H at the (11-21)[1-100] symmetric tilt grain boundary of hcp Ru, one solute atom per 0.84 nm²
functional: GGA-PBEsol
remark: only its sign in r2SCAN was checked against measurements
Rice-Wang change in the work of separation per solute atom (negative if embrittling) (solute at its most stable site on either fracture surface): -0.92 eV

monoclinic (P21/c) Hf0.5Zr0.5O2 with Al on 3.12% and Sc on 3.12% of cation sites and compensating vacancies on 1.56% of O sites, stress-free, one quasi-random Hf15Zr15AlScO63 cell
functional: r²SCAN
remark: not checked against measurements
mean optical permittivity: 4.64